tetragonal RhCo2Sn (P4/mmm) was studied in WC, where its magnetic moment per atom equals 0.8 μ_B/atom.

Within vdW-DF-C09, tetragonal MnFe2Pt3 (P4/mmm) (remark: not the ground state) is found to have a magnetic moment per atom of 1.8 μ_B/atom.

tetragonal PbFe2S4 (I4/m) was studied in HSE03, where its magnetic moment per atom equals 0.0 μ_B/atom.

trigonal Fe5Pb (P-3m1) was studied in GGA-PBEsol, where its magnetic moment per atom equals 1.9 μ_B/atom.

tetragonal VRuPt2 (P4/mmm) was studied in r²SCAN (remark: doubtful), where its magnetic moment per atom equals 0.1 μ_B/atom.

tetragonal NdFe2Si2 (I4/mmm) was studied in GGA-PBEsol, where its magnetic moment per atom equals 0.5 μ_B/atom.

Within r2SCAN+rVV10, Co2MnIn (Fm-3m) is found to have a magnetic moment per atom of 1.4 μ_B/atom.

hexagonal MnNi5 (P-6m2) was studied in LDA, where its magnetic moment per atom equals 0.4 μ_B/atom.

γ′-Ni3Al was studied in r2SCAN+SOC, where its magnetic moment per atom equals 0.2 μ_B/atom. When it is measured, the saturation moment per atom is 0.0563 μB (magnetization measurement).

hexagonal TiCoGe (P-62m) (-1.2% strain applied along the [11-20] axis) was studied in r2SCAN+rVV10, where its magnetic moment per atom equals 0.2 μ_B/atom.

Zr2VFe3 (R-3m) (at 4 GPa) was studied in r²SCAN (remark: doubtful), where its magnetic moment per atom equals 0.6 μ_B/atom.

Within HSE, Cu3Au-type MnNi3 is found to have a magnetic moment per atom of 1.5 μ_B/atom. As measured, it has a saturation moment per atom of 1.02 μB (Cu3Au type (L1_2)).

SrMn2P2 (Fmmm) was studied in PBEsol+SOC, where its magnetic moment per atom equals 0.5 μ_B/atom.

cubic ScFe4Au (F-43m) was studied in r²SCAN, where its magnetic moment per atom equals 1.6 μ_B/atom.

orthorhombic CuSiO3 (Pmma) (+1% equibiaxial strain in (001), other strain components zero) was studied in RS-DDH (remark: not the ground state), where its magnetic moment per atom equals 0.2 μ_B/atom.

Within optB86b-vdW+SOC, BaMn2NAs (I4mm) is found to have a magnetic moment per atom of 0.5 μ_B/atom.

rhombohedral Co (R-3m) was studied in GGA-PBEsol, where its magnetic moment per atom equals 1.6 μ_B/atom. In the lab, Co (P63/mmc) shows a saturation moment per atom of 1.7 μB (bulk).

Within DD-RSH-CAM, MnGeO3 ilmenite is found to have a magnetic moment per atom of 0.0 μ_B/atom.

orthorhombic Ni5In (Cmmm) was studied in PBEsol+SOC, where its magnetic moment per atom equals 0.2 μ_B/atom.

orthorhombic Pd3RhCo6 (Amm2) was studied in GGA-PBEsol, where its magnetic moment per atom equals 1.2 μ_B/atom.

orthorhombic RhPdAg4 (Pmmm) was studied in GGA-PBEsol, where its magnetic moment per atom equals 0.1 μ_B/atom.

Within TM, tetragonal ScMn2Si2 (I4/mmm) is found to have a magnetic moment per atom of 0.7 μ_B/atom.

Within GGA-PBEsol, cubic TaCo2Al (Fm-3m) is found to have a magnetic moment per atom of 0.5 μ_B/atom. Experiment gives it a saturation moment per atom of 0.375 μB (L2_1).

tetragonal Cu4Co4Pt2MnNi (I4/mmm) was studied in LDA, where its magnetic moment per atom equals 0.9 μ_B/atom.